DFT results

* a-InGaZnO4 model prepared by cooling at 270 K/ps, O atom (bonded to 1 In, 1 Ga and 2 Zn at 1.83 to 2.18 Å), pristine, quenched model 2: HSE06 on r2SCAN geometries (remark: such values missed their lab check; a learned potential made the glass) electric quadrupole coupling constant C_Q of the O-17 nucleus 3.00 MHz